Computed values

When the tetragonal Al5Rh4Ta (110) surface in P4/mmm, tetragonal (4.2 Å film) is calculated with HSE06, the computed bandgap energy is 0.0 eV.
We ran SOGGA on a neutral bismuth-on-iodine antisite defect (BiI) in a sheet of Bi2O2BrI (24-atom cell) (remark: doubtful) and found that its workfunction is 5.6 eV.
We ran TM on monoclinic GeSeS in Pc, monoclinic (remark: doubtful: it includes the strain energy of another functional's geometry) and found that its formation energy from the elements is -0.4 eV per atom.
When a neutral tin-on-titanium antisite defect (SnTi) in trigonal SnTiHfS6 in P3m1, trigonal (36-atom cell) is calculated with r2SCAN+D3(BJ), the computed gap between the highest occupied and lowest unoccupied levels is 0.040 eV.
We ran PBEsol on the (110) surface of BaSr3Pd in Cmc21 (22.2 Å film) and found that its mean nearest-neighbour distance is 2.975 angstrom, its z_max − z_min of the slab's atomic positions is 20.97 angstrom and its shortest interatomic distance is 2.911 angstrom.
When the orthorhombic Ni7Pt3 (110) surface in Pmm2, orthorhombic (8.4 Å film) is calculated with r²SCAN, the computed bandgap energy is 0.0 eV.
We ran HSE06 on tetragonal CaSrB4C4 in I422, tetragonal and found that its computed bandgap energy is 1.0 eV.
We ran PBEsol on the (001) surface of Ba2P in Fd-3m (6.6 Å film) and found that its workfunction is 2.3 eV.